Simulation summary

LiSr2PdH5 [Pmmm, no. 47] was studied in HSE06, where its calculated density equals 4.33 g/cm³. Within r2SCAN, LiBaP [P6_3/mmc, no. 194] is found to have a calculated density of 3.78 g/cm³, a formation energy ΔEcp relative to the most competing phases of -40 meV/atom and a cohesive energy Ec of 3.44 eV atom⁻¹.